Calculated properties

At the HSEsol level, Rb2LiAu3 [P-3m1, No. 164] shows a calculated band-gap energy of 0.32 eV.
At the HSE level, the (0 0 1) KSbO2 surface [C2/c, No. 15] (6.9 Å thick layer) shows a calculated band-gap energy of 2.91 eV.
At the GGA-PBEsol level, the (010) surface of Ba3Al2Si2 [Immm] (5.0 Å film) shows a calculated band-gap energy of 0.00 eV.
According to HSE06@PBE, YInGa2Al2N6 [P1] has a calculated band-gap energy of 3.15 eV.
According to PBE0@PBE, InGa2Al2As5 [Cm, No. 8] has a calculated band-gap energy of 1.81 eV.
At the GGA-PBEsol level, GaAl2P2As [Imm2, No. 44] shows a calculated band-gap energy of 1.33 eV.
At the revPBE level, Ti2N2ClBr [R3m] shows a calculated band-gap energy of 0.69 eV.
According to HSE, Pb5ZnTe6 [C2/m, No. 12] has a calculated band-gap energy of 0.55 eV.
At the AM05 level, Ca3Au3PSb2 [P-6] shows a calculated band-gap energy of 0.00 eV.
At the WC level, the (0 1 0) TiPdSi2 surface [P2_1/m, No. 11] (5.3 Å thick layer) shows a calculated band-gap energy of 0.00 eV.
At the DFT-LDA level, the (0 0 1) bcc Cr surface (7.0 Å thick layer) (remark: doubtful) shows a calculated band-gap energy of 0.00 eV. In experiments on bulk Cr (bcc, Im-3m), the band gap is 0 eV (a metal, no gap).
According to WC, the (11-20) Hg5SSe4 surface [R3m, No. 160] (4.3 Å thick layer) has a calculated band-gap energy of 1.12 eV.
According to GGA-PBEsol, Ba2Li2CS [P-6m2, No. 187] has a calculated band-gap energy of 0.43 eV.
At the r2SCAN+rVV10 level, cubic Cs3AlF6 [Fm-3m, No. 225] shows a calculated band-gap energy of 7.47 eV.
At the GGA-PBEsol level, SiO2 [Cc] shows a calculated band-gap energy of 5.60 eV. In experiments on SiO2 (phase not stated), the band gap is 9.0 eV (300 K).
At the HSE06@PBE level, SnSiGe4N8 [Pm, No. 6] shows a calculated band-gap energy of 3.30 eV.